Calculated properties

Calculations on the recoil ejection of SiF2 from the surface of initially bare α-quartz SiO2(0001), closed by siloxane bridges, then modified (added HF: 4.9 per nm²) (kick along the outward normal to the group SiF2 as a whole, which has 2 Si-O bonds to the surface and whose Si lies 1.34 Å below the highest atom, 1.44 nm² cell at 0 K, one trajectory after a recoil of 17.77 eV, the departing fragment being the kicked atoms with any ligands that hung on them, less any that have broken away) with r2SCAN molecular dynamics (remark: may be off, as the trajectory didn't conserve energy well) yield a rise of the departing fragment at 7.51 fs of 0.53 Å, a rise of the departing fragment at 16.42 fs of 1.07 Å, a rise of the departing fragment at 25.98 fs of 1.52 Å, a rise of the departing fragment at 42.45 fs of 2.03 Å, a rise of the departing fragment at 78.45 fs of 2.51 Å and a rise of the departing fragment at 153.45 fs of 3.00 Å.